- bare (010) surface plane of NiSi (Pnma indexing, shortest cell edge along b), MoO2Cl2 adsorbed, 1.13 nm² cell: transition-state theory on rev-vdW-DF2//r²SCAN+rVV10 (remark: not checked against measurements; a structure isn't fully relaxed; includes a rearrangement of the surface; the adsorbed molecule has a nearly broken bond; the slab has a lower form) activation energy for molecular desorption from the Arrhenius equation at 250 °C 3.01 eV, decadic logarithm of the molecular desorption rate constant in s⁻¹ at 150 °C -18.0, decadic logarithm of the molecular desorption rate constant in s⁻¹ at 250 °C -11.1, decadic logarithm of the molecular desorption rate constant in s⁻¹ at 350 °C -6.5, decadic logarithm of the molecular desorption rate constant in s⁻¹ at 450 °C -3.2
- W(110) (clean surface), reaction [C4H9S]* + MoO2Br2 → Br* + [C4H9S]MoO2Br* at a full inhibitor layer of butanethiol (bound by BuSH → C4H9S* + ½ H2; 6.1 per nm²), less one molecule per cell,, 1.48 nm² cell, gas at 10 Pa: transition-state theory on r²SCAN+rVV10 (remark: not checked against measurements; from a constrained structure, not a true saddle; the adsorbed precursor is ionized, so this holds only at about one per cell; the reference layer relaxed to a lower form; the top may be a constrained point on the way into the layer; with estimated vibrations) Arrhenius E_a of the reaction from the adsorbed state at 400 °C 0.58 eV, log10 of the frequency factor for reaction of the adsorbed molecule in s⁻¹ at 400 °C 12.2, log10 of the rate constant from the adsorbed state in s⁻¹ at 400 °C 7.8